Computed values

tetragonal BaO2 [I4/mmm] was studied in B1WC, where its theoretical bandgap energy equals 3.6 eV. Within HSE, Lu2La2Ge2O [I4/mmm] is found to have a theoretical bandgap energy of 0.0 eV. ordered Ga0.5Al0.5P0.25As0.75 [Pmm2] was studied in HSE, where its theoretical bandgap energy equals 2.0 eV. GeSeS [P-4m2] (SL with (m, n) = (2, 2)) was studied in evGW0@r2SCAN, where its theoretical bandgap energy equals 1.5 eV. Within GGA-PBEsol, RuInSn [P4/nbm] (2 + 2 superlattice) is found to have a theoretical bandgap energy of 0.0 eV. Within r²SCAN, Sn2Ni3Cu3 [P-3m1] (SL with (m, n) = (2, 2)) is found to have a theoretical bandgap energy of 0.0 eV. Within HSE06+D3(BJ), VHfSe4 [P-3m1] (SL with (m, n) = (1, 1)) (remark: doubtful) is found to have a theoretical bandgap energy of 0.3 eV. CoScC2 [Amm2] was studied in HISS, where its theoretical bandgap energy equals 0.0 eV. Within PBEsol+DMFT, CoTaTi [Fmmm] is found to have a theoretical bandgap energy of 0.0 eV. Within PBEsol+DMFT, IrTiHf [Imma] is found to have a theoretical bandgap energy of 0.0 eV. Within HSE, ordered Cd0.5Hg0.5CN2 [R-3m] (SL with (m, n) = (1, 1)) is found to have a theoretical bandgap energy of 2.6 eV. CdSbP [R3m] was studied in HSE, where its theoretical bandgap energy equals 0.0 eV. SrEu2Bi2 [P-3m1] was studied in r²SCAN, where its theoretical bandgap energy equals 0.0 eV. AuLa2LiO2TeS [Pmm2] (SL with (m, n) = (1, 1)) was studied in DD-RSH-CAM, where its theoretical bandgap energy equals 2.3 eV. AgCuRu2Mg4 [P4/mmm] (SL with (m, n) = (2, 2)) was studied in HSE, where its theoretical bandgap energy equals 0.0 eV. Mo2Nb2C3 [R3m] (SL with (m, n) = (4, 4)) was studied in HSE, where its theoretical bandgap energy equals 0.0 eV.